r2SCAN meta-GGA predicts that a neutral In vacancy in La10In3Sb3 in P-62m (32-atom cell, from the pure elements) has a formation energy of 2.15 eV. HSE06 hybrid DFT gives neutral v_Ni (next to 5 Si and 3 V) in Ni2 Si3 V1 in R3m (24-atom simulation cell, with respect to the elemental phases) (remark: doubtful: it includes the strain energy of another functional's geometry) a formation energy of 1.43 eV. r²SCAN+D3(BJ)-ATM gives C4 Hf6 N3 Ti1 in R3m a density of states within about 0.4 eV of the Fermi level of 0.213 states/eV per atom. PET-OMAD-S (machine-learned potential) predicts that Sb_Te (site 2 of 2) in Rb1 Sc1 Te2 in R3m (1-in-14 replacement) has a substitution energy of 1.90 eV. GGA-PBEsol predicts that CdHg6Te7 in P1 has a lattice constant a of 4.605 Å, a lattice constant b of 7.965 Å and a lattice constant c of 13.80 Å. r²SCAN+SOC predicts that Mg_Ti (14-fold site) in Ru1 Ti3 in P4/mmm (1-in-24 replacement) has a density of states within about 0.4 eV of the Fermi level of 1.043 states/eV per atom. GGA-PBEsol gives a neutral Te-on-Se antisite (site 4 of 4) in Pb6SSe4Te in P1 (36-atom cell, from the pure elements) a formation energy of 0.44 eV. SOGGA predicts that Ni2 Ru1 Y3(101) in P4/mmm (film thickness 12.7 Å) has a density of states within about 0.2 eV of the Fermi level of 0.720 states/eV per atom. GGA-PBEsol predicts that C1 Co2 Mn1 Sc1 in P4/mmm has a lattice constant a of 3.782 Å, a lattice constant c of 3.812 Å, a density of 6.995 g/cm³, a mean distance to the nearest neighbour of 2.051 Å and a mean distance from Co to its 2 nearest neighbours of 1.891 Å. DFT-LDA predicts that Zr2Ni2GaSb in I-42d (remark: doubtful: it includes the strain energy of another functional's geometry) has a formation energy of -0.74 eV per atom. GGA-PBEsol gives a (101) film of BaRu2As2 (about 8 Å thick (on the ordered crystal's own axes)) a lattice constant a of 4.146 Å, a lattice constant b of 12.74 Å, a mean distance to the nearest neighbour of 2.590 Å and a height between the outermost atoms of 6.657 Å. r²SCAN+D3(BJ) gives neutral V_F in Cu1 F6 Y1 in R-3 (cell size N_atoms = 32) a net spin moment of the cell of 7 μB and a largest spin moment on one atom of 1.262 μB.